Simulation summary

- TaMo3C4 [Pm-3m]: r2SCAN meta-GGA Poisson's ratio (Hill average) 0.275, longitudinal speed of sound in a polycrystal 7.634 km/s, transverse speed of sound in a polycrystal 4.255 km/s, elastic Debye temperature 642.8 K
- Janus SnSSe [P3m1], -1.2% biaxial strain in the (0001) plane: PBE+D3(BJ) energy relative to the unstrained cell 2.874 meV/atom, mean in-plane stress, positive in tension -1.630 GPa
- willemite-II silicon nitride [No. 220]: r2SCAN meta-GGA theoretical smallest direct gap 4.877 eV [observed: Si3N4 (γ, spinel, Fd-3m): band gap 5.05 eV (direct)]
- tetragonal ordered Ge₀.₅Si₀.₅S₂ [No. 115]: DFT-LDA (remark: without LO-TO splitting) highest zone-center phonon 614 cm-1
- NiPt [R-3m], +4.5% shear strain between [0001] and [11-20]: DFT (PBE) mean distance to the nearest neighbour 2.592 Å, shortest distance from Ni to its first shell of neighbours 2.592 Å, longest distance from Ni to its first shell of neighbours 2.715 Å
- TiTaRu2 [Fm-3m]: PET-MAD-S 1.6 (machine-learned potential) volume 15 Å³/atom
- hexagonal AlBNP [No. 187]: PBE+D3(BJ) shear modulus (Hill average) 50.17 GPa, Young's modulus (Hill average) 125.8 GPa, elastic constant C11 445.0 GPa, elastic constant C12 166.6 GPa, elastic constant C13 0.16 GPa, elastic constant C33 34.10 GPa
- WMoO6 [P4mm], +2.4% biaxial strain in the (001) plane, other dimensions held: DFT (PBE) (remark: doubtful: the gap is so narrow that the bands may be crossed or inverted) theoretical band gap 0.1 eV